DFT-r2SCAN gives ZrTiSi2 (010) (Pmc21, #26) (10.3 Å thick film) a surface formation energy of 2.40 J/m².
DFT-PBEsol gives In5PAs3Sb (11-20) (R3m, #160) (8.7 Å thick film) a surface formation energy of 0.48 J/m².